Calculated properties

Al2InGaTeSe3, sheet, +1% biaxial strain in its plane
functional: PBE
remark: doubtful
VBM depth below vacuum: 5.90 eV